DFT results

1. Ni15Cu4Ga in P4/mmm: r2SCAN meta-GGA electrons per atom (filled shells, Ga 4p) 2.6, band centre from the Fermi level (filled shells, Ga 4p) -4.40 eV
2. Br2CdCl2In2 in C2/m, No. 12: HSE06 hybrid DFT calculated band gap 2.88 eV
3. calcium zirconate in R3c, No. 161: r2SCAN meta-GGA electron density of states mass 5.4 m_e, effective density of conduction states at 300 K 3.1e+20 per cm³, distance to the next conduction band 0.07 eV, hole mass 3.9 m_e, hole density of states mass 12 m_e, effective density of valence states at 300 K 1e+21 per cm³
4. ordered CuGa0.5Al0.5SeS in C2, No. 5: r2SCAN meta-GGA field gradient Vzz (Ga) 0.86 ×10²¹ V/m², field gradient's asymmetry (Ga) 0.11, quadrupole coupling size (Ga) 3.55 MHz, highest NQR line (Ga) 1.78 MHz, field gradient Vzz (Al) 0.29 ×10²¹ V/m², field gradient's asymmetry (Al) 0.17